Computed values

SevenNet-0 (machine-learned potential) gives orthorhombic BrCl3I2Rb2Sn (#42) an energy of formation of -1.3 eV/atom.

PBEsol gives hexagonal Al3AsP2 (#186) an energy of formation of -0.5 eV/atom.

PBEsol gives orthorhombic CsF6Li4Rb (#65) an energy of formation of -2.8 eV/atom.

MACE-MPA-0+D3(BJ) (machine-learned potential) predicts that Sb3PS2Se4 (Cm) has an energy of formation of -0.2 eV/atom.

LDA predicts that tetragonal CuNa2O2Rb (#107) (remark: doubtful: it includes the strain energy of another functional's geometry) has an energy of formation of -1.3 eV/atom.

BEEF-vdW predicts that monoclinic S3Ti (#11) has an energy of formation of -1.0 eV/atom.

MACE-MPA-0 (machine-learned potential) gives cubic Ag5Ba (#216) an energy of formation of -0.1 eV/atom.

PBEsol+D3 predicts that monoclinic BaCa2O5Sr2 (#12) (remark: doubtful: it includes the strain energy of another functional's geometry) has an energy of formation of -2.8 eV/atom.

LAK predicts that InAlPAs (P2221) (remark: doubtful: it includes the strain energy of another functional's geometry) has an energy of formation of -0.5 eV/atom.

r2SCAN gives tetragonal IrLaSn3 (#107) an energy of formation of -0.6 eV/atom.

TPSS predicts that tetragonal F5K2Mo (#123) (remark: not the ground state; doubtful: it includes the strain energy of another functional's geometry) has an energy of formation of -2.5 eV/atom.

vdW-DF-cx gives orthorhombic Au2CaSr (#38) (remark: doubtful: it includes the strain energy of another functional's geometry) an energy of formation of -0.8 eV/atom.

r2SCAN gives trigonal Al3GaN2Sb2 (#156) an energy of formation of -0.3 eV/atom.

HSE06 gives tetragonal Co2FeNPd (#123) an energy of formation of -0.3 eV/atom.

BLYP predicts that cubic AuGeSb (#198) (remark: doubtful: it includes the strain energy of another functional's geometry) has an energy of formation of 0.1 eV/atom.

r2SCAN predicts that cubic Ag4CaPd (#216) has an energy of formation of -0.2 eV/atom.

r²SCAN+D3(BJ)-ATM predicts that tetragonal K2S4SiZn (#82) (remark: doubtful: it includes the strain energy of another functional's geometry) has an energy of formation of -1.3 eV/atom.

PBEsol predicts that orthorhombic GaHf3Ir6Zn2 (#71) has an energy of formation of -0.7 eV/atom.

HSE06 gives rhombohedral Ba3BiCa3H3Sb2 (#155) an energy of formation of -0.9 eV/atom.

r²SCAN+SOC gives tetragonal AuPtSi2Sr (#119) an energy of formation of -0.7 eV/atom.

HSE06 predicts that orthorhombic GeSi4Sn3 (#35) has an energy of formation of 0.1 eV/atom.

MACE-MPA-0 (machine-learned potential) predicts that trigonal Br3Li6N (#164) has an energy of formation of -1.2 eV/atom.

optB88-vdW gives tetragonal PbYZr (#129) an energy of formation of -0.4 eV/atom.

r2SCAN predicts that tetragonal CaO3Ta (#127) has an energy of formation of -3.1 eV/atom.

PBEsol predicts that tetragonal Al3Cu4Mo (#123) has an energy of formation of -0.1 eV/atom.

MS2 predicts that trigonal Ge3SiSn2 (#156) (remark: doubtful: it includes the strain energy of another functional's geometry) has an energy of formation of 0.1 eV/atom.

SevenNet-0 (machine-learned potential) predicts that Zr4N2SbS (P-6m2) has an energy of formation of -1.4 eV/atom.

r2SCAN predicts that GaAl3SbAs3 (P3m1) has an energy of formation of -0.5 eV/atom.

r2SCAN predicts that orthorhombic CdHg2Se5Zn2 (#44) has an energy of formation of -0.6 eV/atom.

LDA predicts that hexagonal IrMo2 (#187) (remark: doubtful: it includes the strain energy of another functional's geometry) has an energy of formation of 0.0 eV/atom.

HSE06 gives tetragonal BaSc2Se5Zn (#140) an energy of formation of -1.6 eV/atom.

LDA gives tetragonal MgN2Ti (#141) an energy of formation of -1.7 eV/atom.